Calculated properties

ordered Cs0.5Rb0.5Cl0.5Br0.5 (space group P4/mmm) was studied in HSE06@PBE, where its calculated band gap equals 5.46 eV.